DFT results

the reaction N(CH3)2* + CH3OH* → HN(CH3)2* + CH3O* on W(110)
functional: r2SCAN+rVV10//rev-vdW-DF2
remark: the same calculation in rev-vdW-DF2 missed its lab check
energy barrier measured from the isolated adsorbed reactants: 0.51 eV

reaction CH$_{3}$C(N)NC(CH$_{2}$)CHO* + O* → CH$_{3}$C(N)NC(CH$_{2}$)CO* + OH* on the Cu(111) surface
functional: RPBE//rev-vdW-DF2
energy barrier measured from the isolated adsorbed reactants: 0.88 eV

the reaction Ru(C2H5)Cp(CO)2* + O* → Ru(C2H4)Cp(CO)2* + OH* on Ru(10-15) precovered with 5.9 O per nm², 1.69 nm² cell
functional: RPBE//rev-vdW-DF2
remark: the layer rearranges into a higher form than its reference, and a lower one may exist; the search may have missed a lower arrangement of the layer
energy barrier measured from the isolated adsorbed reactants: 2.19 eV

reaction CH$_{2}$CHCO* + O* → CH$_{2}$CCO* + OH* on the Rh(111) surface
functional: r2SCAN+rVV10//rev-vdW-DF2
remark: the same calculation in rev-vdW-DF2 missed its lab check; the slab's lower magnetic state isn't used
energy barrier measured from the isolated adsorbed reactants: 1.79 eV

reaction HCOOH* + Cl* → HCOO* + HCl* on the Ir(111) surface
functional: RPBE//rev-vdW-DF2
remark: the top lies below the separated reactants or products
energy barrier measured from the isolated adsorbed reactants: 0.44 eV

AlH(CH$_{3}$)$_{2}$Cl(ads) + Ti(CH$_{3}$)Cl$_{2}$(ads) → Al(CH$_{3}$)$_{2}$Cl(ads) + TiH(CH$_{3}$)Cl$_{2}$(ads) on Al-terminated γ-TiAl(110)
functional: optB88-vdW//rev-vdW-DF2
remark: the same calculation in rev-vdW-DF2 missed its lab check; a bond is so stretched that an adsorbate may be little more than its pieces; the saddle is only one stage's, and another may be higher; the barrier may be far too high, as the path may not begin at the reactant's lowest pose; the path may not begin at the reactant's pose; DFT didn't follow the whole path
energy barrier measured from the isolated adsorbed reactants: 0.26 eV

elementary step Ti(N(CH$_{3}$)$_{2}$)2Cl$_{2}$* + AlH(CH$_{3}$)$_{2}$* → Ti(N(CH$_{3}$)$_{2}$)2Cl* + AlH(CH$_{3}$)$_{2}$Cl* over the Al-terminated (110) surface of Al$_{3}$Ti
functional: rev-vdW-DF2
remark: this method missed its lab check; the program warned about an electronic state
energy barrier measured from the isolated adsorbed reactants: 0.60 eV

MoF$_{5}$* + B* → MoF$_{4}$* + BF* on Mo(110) predosed to 23.2 B per nm², A = 1.12 nm²
functional: rev-vdW-DF2
remark: this method missed its lab check on clean surfaces' barriers; a ligand has nearly left the adsorbed molecule; the barrier may be too high, as the path starts above the reactants' lowest state; only an estimate, as no saddle converged
energy barrier measured from the isolated adsorbed reactants: 1.41 eV

reaction NH* + O* → OH* + N* on Si-terminated MnP-type RhSi(011) (axes b < a < c)
functional: optB88-vdW//rev-vdW-DF2
remark: the same calculation in rev-vdW-DF2 missed its lab check; a lower minimum lies just before the saddle
energy barrier measured from the isolated adsorbed reactants: 0.06 eV

reaction H$_{2}$O* + Cl* → HCl* + OH* on Si-terminated C54-TiSi$_{2}$(111)
functional: r2SCAN+rVV10//rev-vdW-DF2
remark: the same calculation in rev-vdW-DF2 missed its lab check
energy barrier measured from the isolated adsorbed reactants: 0.42 eV

step Si$_{3}$H$_{8}$* + F* → SiH$_{3}$SiH$_{2}$SiH$_{2}$* + HF* on the Ru/Si-terminated (110) facet of RuSi in the CsCl structure
functional: RPBE//rev-vdW-DF2
remark: an adsorbate has partly split; a lower minimum lies just before the saddle
energy barrier measured from the isolated adsorbed reactants: 1.39 eV

reaction Ta(N(CH3)2)* + H* → Ta* + HN(CH3)2* on Al-terminated Al3Ta(110)
functional: RPBE//rev-vdW-DF2
remark: the saddle is only one stage's, and another may be higher; DFT didn't follow the whole path
energy barrier measured from the isolated adsorbed reactants: 1.27 eV

the reaction Al(CH3CH(CH2)CH3)2* + CuCl* → Al(CH3CH(CH2)CH3)2Cl* + Cu* on Al-terminated θ-CuAl2(001)
functional: optB88-vdW//rev-vdW-DF2
remark: the same calculation in rev-vdW-DF2 missed its lab check; the saddle has no imaginary mode on a rigid slab; the surface itself rearranges
energy barrier measured from the isolated adsorbed reactants: 0.46 eV

SiN(CH$_{3}$)$_{2}$_ads + H_ads → HN(CH$_{3}$)$_{2}$_ads + Si_ads on nickel-terminated δ-Ni$_{2}$Si(100) (lattice constants b < a < c)
functional: RPBE//rev-vdW-DF2
energy barrier measured from the isolated adsorbed reactants: 1.76 eV

surface reaction TaCl$_{5}$* + SiI$_{3}$* ⟶ TaCl$_{4}$* + SiClI$_{3}$* on the Si-terminated TaSi$_{2}$(10-12) slab
functional: r2SCAN+rVV10//rev-vdW-DF2
remark: the same calculation in rev-vdW-DF2 missed its lab check; further bonds break past the saddle
energy barrier measured from the isolated adsorbed reactants: 1.04 eV

reaction NH$_{3}$* + O* → NH$_{2}$* + OH* on the Co(0001) surface
functional: RPBE//rev-vdW-DF2
remark: a lower minimum lies just before the saddle
energy barrier measured from the isolated adsorbed reactants: 0.96 eV

the reaction ScI3* + AlH2* → AlH2I* + ScI2* on Al/Sc-terminated Al3Sc(111)
functional: r2SCAN+rVV10//rev-vdW-DF2
remark: the same calculation in rev-vdW-DF2 missed its lab check
energy barrier measured from the isolated adsorbed reactants: 1.38 eV

formation of SiH$_{3}$SiH$_{2}$SiH$_{2}$* and HF* from Si$_{3}$H$_{8}$* and F* on the Si-terminated (011) facet of PtSi (unit cell with b < a < c)
functional: optB88-vdW//rev-vdW-DF2
remark: the same calculation in rev-vdW-DF2 missed its lab check; only an estimate, as no saddle converged
energy barrier measured from the isolated adsorbed reactants: 1.95 eV

reaction Mo(N(CH3)2)2N* + H* → Mo(N(CH3)2)N* + HN(CH3)2* on Mo/N-terminated β-Mo2N(001)
functional: optB88-vdW//rev-vdW-DF2
remark: the same calculation in rev-vdW-DF2 missed its lab check; the saddle is only one stage's, and another may be higher; DFT didn't follow the whole path
energy barrier measured from the isolated adsorbed reactants: 1.54 eV

reaction C$_{2}$H$_{5}$* + O* → C$_{2}$H$_{4}$* + OH* on the Ni(111) surface
functional: RPBE//rev-vdW-DF2
energy barrier measured from the isolated adsorbed reactants: 1.12 eV

elementary step Rh(C$_{2}$H$_{5}$)(PF$_{3}$)$_{2}$* + H* → Rh(PF$_{3}$)$_{2}$* + C$_{2}$H$_{6}$* on Al/Rh-terminated RhAl(110)
functional: rev-vdW-DF2
remark: this method missed its lab check
energy barrier measured from the isolated adsorbed reactants: 0.42 eV